[r2SCAN+SOC] YScAgCu [P4mm], neutral vacant scandium site, vs. pure elements, 32 atoms/cell (remark: doubtful: it includes the strain energy of another functional's geometry): formation energy = 1.37 eV
[DFT (PBEsol)] CsGeO₆I [P312], neutral hydrogen interstitial, vs. pure elements, 27 atoms/cell: formation energy = -0.30 eV
[MS1] MgAg6Al [P4/mmm], neutral Ag vacancy (site 1 of 2), 32-atom cell, from the pure elements (remark: doubtful: it includes the strain energy of another functional's geometry): formation energy = 0.96 eV
[PET-OMat-S (machine-learned potential)] Sc₃ZnN [Imma], neutral vacant scandium site (13-fold site), vs. pure elements, 30 atoms/cell: formation energy = 2.65 eV
[DFT (PBEsol)] PtNb₂Se₆ [C2/m], neutral vacant selenium site (site 3 of 3), vs. pure elements, 27 atoms/cell (remark: doubtful: it includes the strain energy of another functional's geometry): formation energy = 1.89 eV
[SCAN+rVV10] PbSe3 [Pnma], neutral Pb vacancy, 32-atom cell, Pb-rich (remark: doubtful: it includes the strain energy of another functional's geometry): formation energy = 1.85 eV
[PET-MAD-S 1.6+D3(BJ) (machine-learned potential)] InSb₃S₂Te₄ [P1], neutral sulfur-on-tellurium antisite (next to 1 S, 3 Sb and 2 Te), vs. pure elements, 30 atoms/cell: formation energy = -0.20 eV
[DFT (PBEsol)] Ba₄Ag₃Ga [Pmm2], neutral vacant barium site (next to 5 Ag and 2 Ga), vs. pure elements, 32 atoms/cell: formation energy = 1.85 eV
[r2SCAN+D3(BJ)] In₂Ga₂SSe₃ [Pm], neutral vacant gallium site (next to 1 Ga, 2 S and 1 Se), vs. pure elements, 32 atoms/cell: formation energy = 2.93 eV
[DFT (PBEsol)] HfFePd₆ [P6₃/mmc], neutral vacant palladium site (site 1 of 2), vs. pure elements, 32 atoms/cell: formation energy = 1.90 eV
[DFT (PBEsol)] Hf₄AuZnC₂ [P6̄m2], neutral vacant hafnium site (site 1 of 2), vs. pure elements, 32 atoms/cell: formation energy = 4.93 eV
[DFT (PBEsol)] ordered Hf₀.₅Zr₀.₅V₂ [F4̄3m], neutral vacant zirconium site, vs. pure elements, 24 atoms/cell: formation energy = 3.87 eV
[r2SCAN meta-GGA] La₂Y₃LuO₉ [P3m1], neutral lithium interstitial, vs. pure elements, 45 atoms/cell: formation energy = 1.78 eV
[DFT (PBEsol)] InGa₃AlN₅ [R3m], neutral vacant nitrogen site (site 3 of 5), vs. pure elements, 40 atoms/cell: formation energy = 3.34 eV
[DFT (PBEsol)] La₂ScPd₄Si₃ [P4̄m2], neutral vacant lanthanum site, vs. pure elements, 30 atoms/cell: formation energy = 3.87 eV
[HSE06 hybrid DFT] Ti6C5O [C2/m], neutral Ti vacancy (site 1 of 2), 36-atom cell, from the pure elements (remark: doubtful: it includes the strain energy of another functional's geometry): formation energy = 7.27 eV
[r2SCAN meta-GGA] HfTiMoNi [F4̄3m], neutral vacant molybdenum site, vs. pure elements, 32 atoms/cell: formation energy = 0.74 eV
[optB88-vdW] SrCu₂Al₃ [Cmcm], neutral copper self-interstitial, vs. pure elements, 24 atoms/cell (remark: doubtful: it includes the strain energy of another functional's geometry): formation energy = 1.47 eV
[GAM] ZrTi2N3 [P-3m1], neutral Ti vacancy (site 3 of 3), 48-atom cell, from the pure elements (remark: doubtful: it includes the strain energy of another functional's geometry): formation energy = 2.67 eV
[r2SCAN meta-GGA] Sr₂Mg₅In₃ [P4̄m2], neutral indium-on-strontium antisite, vs. pure elements, 30 atoms/cell: formation energy = 1.48 eV
[r2SCAN meta-GGA] Sn₃PtS₆Te₂ [Cm], neutral vacant tellurium site (next to 1 Pt and 2 Sn), vs. pure elements, 24 atoms/cell: formation energy = 0.98 eV
[BEEF-vdW] Zr4InGeN2 [P-6m2], neutral N vacancy, 32-atom cell, from the pure elements (remark: doubtful: it includes the strain energy of another functional's geometry): formation energy = 3.91 eV
[PBEsol+D3] SrGa2Se2Te2 [Cccm], neutral Sr-on-Te antisite, 28-atom cell, from the pure elements (remark: doubtful: it includes the strain energy of another functional's geometry): formation energy = 0.39 eV
[r2SCAN meta-GGA] In₃Te [R3̄m], neutral hydrogen interstitial, vs. pure elements, 28 atoms/cell: formation energy = 1.01 eV